First-principles data

r2SCAN+rVV10 predicts that BaTaSbS6 (space group P312) has an energy separation ΔE to the next valence band of 0.00 eV.
r2SCAN predicts that Y2CuGe6 (space group Amm2) has an ε″ (interband, 0.5 eV) of 78, an ε″ (interband, 0.75 eV) of 75, an ε″ (interband, 1 eV) of 49, an ε″ (interband, 1.25 eV) of 34, an ε″ (interband, 1.5 eV) of 31 and an ε″ (interband, 2 eV) of 23.
r2SCAN predicts that Mg2Pd6Ag (space group P4_2/mnm) has a DOS(EF) of 0.38 per eV per atom.
r2SCAN predicts that Sc3RhPdPtGa3 (space group P-6) has a reflectance trough wavelength of 460 nm and a reflectance at the local minimum of the reflection spectrum of 44 %.
r2SCAN gives Ba4Bi3ScO12 (space group Im-3m) a Sc–O nearest-neighbor distance of 2.12 Å, a Bi–O nearest-neighbor distance of 2.14 Å and a Ba–O nearest-neighbor distance of 3.03 Å.
r2SCAN shifted to the HSE06 gap predicts that VO2F (space group Cc) has a refractive index at 589 nm normal to the bc plane of 2.30, a refractive index nb at 589 nm of 2.31 and a refractive index along the c axis at 589 nm of 2.52.
r2SCAN+U+rVV10 gives RbLiCuBr4 (space group P-1) a formation energy of -1.22 eV/atom.
r2SCAN gives NdTiGe (space group P4/nmm) an ε″ (interband, 0.5 eV) of 11, an ε″ (interband, 0.75 eV) of 22, an ε″ (interband, 1 eV) of 19, an ε″ (interband, 1.25 eV) of 15, an ε″ (interband, 1.5 eV) of 14 and an ε″ (interband, 2 eV) of 17.
r2SCAN predicts that ScHf2Zr3 (space group P-62m) has a DOS(EF) of 0.68 per eV per atom.
r2SCAN gives NiBi2 (space group C2/m) a real part of the dielectric function at 633 nm of -1.9 and an ε2 at 633 nm of 27.
r2SCAN gives SrCa2MoO6 (space group P2_1/c) a CBM effective mass of 1.40 mₑ.
r2SCAN+rVV10 predicts that Cs2OsO4 (space group Cmcm) has an E(VB) − E(VB−1) in the spin channel of the valence-band maximum of 0.01 eV.